Compound  System  Functional  Shortest distance from Sb to a coordinated carboxyl O atom [Å]  Longest bonded Sb–O(carboxy) distance [Å]  Shortest Sb–N(amine) bond length [Å]  Longest Sb–N(amine) bond length [Å]  Length of the Sb–O(H) bond [Å]  Sb–OH2 bond length [Å]
aqueous [Sb(C2H4NO2)2(OH)(H2O)] complex  distorted pentagonal pyramidal, singlet, ligand bound by 2 amine N and 2 carboxyl O; ligand, in any protonation state: glycinate  B3LYP-D4/C-PCM with no outer waters  2.358  2.418  2.365  2.402  2.012  2.708